DFT results

Compound & Functional & Remark & Hopping barrier for interlayer transport down the step, measured from the upper-edge site [eV] & Downhill exchange barrier at the step, from the upper edge [eV] \\
\hline
a single Ir adatom at a B step (with a triangular microfacet), with Si in every second site of its edge, of Ir(111) & r2SCAN+rVV10 & this method missed its lab check on barriers; the adatom is metastable, as it's lower once it enters or rearranges the surface; the program warned about an electronic state; the added element's arrangement is assumed & 0.620 & 0.347 \\